{"formula": "monoclinic HfO2", "case": "defect pair of the hydrogen interstitial and an oxygen self-interstitial, net spin 1 μB at charge -2 and 0 μB at charge -3, in a metastable form at charge -2", "xc": "r²SCAN", "remark": "one charge is never the lowest (negative U); the pair isn't bound at some charges; the host also self-traps holes; such barriers missed their lab check, and real ones can be far lower", "classical h⁺ capture barrier (CCD curve crossing, q_initial = -3) [eV]": 0.26, "Marcus-theory energy barrier to hole capture, initial charge -3 [eV]": 0.04}